Gd3CoSn (Pm-3m) | PBEsol | atomic volume: 25.8 Å^3/atom
BaCdBO<sub>3</sub>F (P-6, no. 174) | PBEsol | formation energy per atom: -2.49 eV atom⁻¹